Calculated properties

| Crystal | Case | Theory | Remark | Total ionization cross section at an incident electron energy of 70 eV [Å²] | Total ionization cross section at an incident electron energy of 100 eV [Å²] | Total ionization cross section at an incident electron energy of 200 eV [Å²] | Total ionization cross section at an incident electron energy of 500 eV [Å²] | Total ionization cross section at an incident electron energy of 1000 eV [Å²] |
|---|---|---|---|---|---|---|---|---|
| gaseous BiF2 | name: bismuth difluoride | binary-encounter-Bethe (BEB) theory on G0W0 levels//ωB97X-D3(BJ) | not checked against measurements | 6.51 | 6.56 | 5.55 | 3.45 | 2.15 |